{"compound": "V2N", "space_group": "P-31m", "system": "dissolved Li, rich limits set by the pure elements or spontaneous vacancies, ignoring other compounds", "method": "optB86b-vdW on r2SCAN geometries", "remark": "the same calculation in r2SCAN missed its lab check; this route is in doubt", "equilibrium activation energy for diffusion by the V vacancy mechanism, relative to its most stable site (V-rich limit) [eV]": 5.35, "activation energy for V-vacancy-mediated diffusion at equilibrium under N-rich conditions, referenced to the most stable site [eV]": 3.70}